Q: What does DFT (r2SCAN) give for Ga2 Ge1 Mg6 in P-62m?
A: The E_f is -0.17 eV/atom.

Q: What does r2SCAN+rVV10 give for Cs1 Si1 Te3 Zn1 in C2/m?
A: The E_f is -0.57 eV/atom.

Task: estimate the r2SCAN+D4 result for As1 Br1 Nb1 in C2/m.
Answer: E_f -0.78 eV/atom

Task: estimate the DFT (r2SCAN) result for Mg1 O4 W1 in I41/a.
Answer: E_f -2.54 eV/atom
In experiments on Mg1 O4 W1 (P2/c), the formation enthalpy is -366.3 kcal/mol (298 K).